First-principles data

- ScNb2O6 in P21/c: SevenNet-l3i5 (machine-learned potential) formation energy -2.8 eV atom⁻¹
- Mg$_{2}$PdAl in P6$_{3}$/mmc: r2SCAN+SOC (remark: doubtful: it includes the strain energy of another functional's geometry) formation energy -0.5 eV atom⁻¹
- Ca$_{2}$YGa$_{6}$ in P6/mmm: LDA formation energy -0.6 eV atom⁻¹
- Sc$_{3}$SeS$_{2}$ in Immm: PET-OMat-S (machine-learned potential) formation energy -1.8 eV atom⁻¹
- ZrTiSe$_{2}$S$_{2}$ in P2/m: MACE-MPA-0 (machine-learned potential) (remark: doubtful: it includes the strain energy of another functional's geometry) formation energy -1.3 eV atom⁻¹
- InGaS$_{2}$ in C2/m: r2SCAN+D3(BJ) formation energy -0.8 eV atom⁻¹
- IrCo$_{4}$Al$_{5}$ in Cmmm: OFR2 (remark: doubtful: it includes the strain energy of another functional's geometry) formation energy -0.7 eV atom⁻¹
- RuCo2Rh6 in Immm: TM (remark: doubtful: it includes the strain energy of another functional's geometry) formation energy 0.1 eV atom⁻¹